Simulation summary

compound; symmetry; system; method; remark; defect formation energy [eV]
ScInN2; Amm2; neutral In vacancy (site 2 of 3), 24-atom cell, from the pure elements; optB88-vdW; doubtful: it includes the strain energy of another functional's geometry; 4.24